Calculated properties

At the r2SCAN level, GaCdBO₄ (I4̄, tetragonal) shows a shear modulus of 51 GPa and a Young's modulus of 137 GPa.